{"formula": "SrCaTi2SnO8", "sg": "Cm", "xc": "DFT-PBEsol", "remark": "doubtful: the cell and its end members may not have kept one structure", "mixing enthalpy with respect to C2/m Ca2Ti2SnO8 and C2/m Sr2Ti2SnO8 [meV atom⁻¹]": 5.415}